## Cd3SSeTe in Imm2
mTASK results
directional harmonic mean hole mass ⟨1/mh*⟩⁻¹: 0.359 mₑ

## LiNbOsSn in F-43m
rev-vdW-DF2 results
Voigt–Reuss–Hill shear modulus: 72.82 GPa
polycrystalline Young's modulus (Hill): 190.3 GPa
C11: 230.6 GPa
C12: 131.0 GPa
C44: 93.93 GPa